DFT results

When triclinic BiNiO3 (space group P-1, no. 2) (temperature: 300) is calculated with Boltzmann equation in r2SCAN+U, the mean relative phonon linewidth at 300 K (r2SCAN+U) is 2.8 % and the relative contribution of phonon coherences to the lattice thermal conductivity at 300 K (BTE, r2SCAN+U) is 12.20 %.